AuCu₂SiS₄ (I4̄2m) / PBEsol / ΔEf -0.4 eV per atom
Sc₃Pd₂Zn (P4/mmm) / PBEsol / ΔEf -0.7 eV per atom
MnCdSe₂ (R3̄m) / PBEsol / ΔEf -0.3 eV per atom
ZrTa₃Ge₂ (Fmm2) / SOGGA / ΔEf -0.5 eV per atom
La₂Ir₃Ge (R3̄m) / PBEsol / ΔEf -0.7 eV per atom
NaAg₂BiBrCl₅ (P1) / PBEsol / ΔEf -0.9 eV per atom
ZrV₂B₂ (I4/mmm) / LDA+SOC (remark: doubtful: it includes the strain energy of another functional's geometry) / ΔEf -0.7 eV per atom
LaRh₂Li₄ (I4/mmm) / PBEsol / ΔEf 0.0 eV per atom
Bi₂ZrO₅ (Cmc2₁) / HSE06 / ΔEf -1.9 eV per atom
MoPt2Al (P4/mmm) / PBEsol / ΔEf -0.6 eV per atom
Hg2Zn2Se3Te (Pm) / r2SCAN / ΔEf -0.5 eV per atom
HfRh₂Pt (P4/mmm) / MACE-MPA-0 (machine-learned potential) / ΔEf -0.9 eV per atom
cubic cesium germanium tribromide / optB88-vdW (remark: doubtful: it includes the strain energy of another functional's geometry) / ΔEf -1.4 eV per atom
Ti₄AlSiN₂ (P6̄m2) / r2SCAN+rVV10 (remark: doubtful: it includes the strain energy of another functional's geometry) / ΔEf -1.4 eV per atom
Sr₂Mg₂PdPtSi₄ (C222) / PBEsol / ΔEf -0.6 eV per atom
Sr₂ZnPAs (Cmc2₁) / PBEsol / ΔEf -1.0 eV per atom
In₃AlAs₂Bi₂ (P3m1) / optB88-vdW (remark: doubtful: it includes the strain energy of another functional's geometry) / ΔEf -0.1 eV per atom
InGa₂P₃ (C2/m) / r2SCAN / ΔEf -0.3 eV per atom
In₂Al₂PSb₃ (P3m1) / HSE06 / ΔEf -0.3 eV per atom
MgCdSTe (P3m1) / PBEsol / ΔEf -0.7 eV per atom
HfZrCSb (P6̄m2) / HSE06 / ΔEf -0.9 eV per atom
Sr₂MgTe₃ (P3̄m1) / PBEsol / ΔEf -1.4 eV per atom
NiCu₃In₂ (P3̄m1) / SCAN+rVV10 / ΔEf 0.0 eV per atom
Ti₃Sn (Pm3̄n) / PBEsol / ΔEf -0.4 eV per atom
TaZr₂TiN₄ (Pmm2) / HSE06 / ΔEf -1.6 eV per atom
W2Ti4C5Si (P3m1) / r2SCAN+SOC / ΔEf -0.3 eV per atom
HfNb2C3 (P-3m1) / HSE06 (remark: doubtful: it includes the strain energy of another functional's geometry) / ΔEf -0.8 eV per atom
CoMoF₆ (R3̄) / PBEsol (remark: not the ground state) / ΔEf -2.1 eV per atom
YCuIn₅ (P4/mmm) / r2SCAN+SOC / ΔEf -0.3 eV per atom
SrPdBr6 (R-3) / PET-MAD-S 1.6+D3(BJ) (machine-learned potential) / ΔEf -1.2 eV per atom
HfZrCu (I4mm) / PBEsol / ΔEf -0.2 eV per atom
CaO₃ (Aea2) / LDA / ΔEf -1.8 eV per atom